Calculated properties

When an O atom (bonded to 2 Al at 1.81 to 1.88 Å and 1 Zr at 2.22 Å; 4.4 Å from the defect's centre; 1.5 Å into the amorphous Al2O3 from the interface) at an O vacancy (charge +2; 0.6 Å into the amorphous ZrO2 from the interface) in a stack of amorphous Al2O3 with an amorphous ZrO2 overlayer is calculated with HSE06 ΔSCF (remark: atoms' shifts narrowly missed their lab check; one small model of the interface; includes a wider rearrangement of the stack; includes this model's interface dipole), the O 1s CLS vs. mean BE inside defect-free a-ZrO2 is 1.71 eV.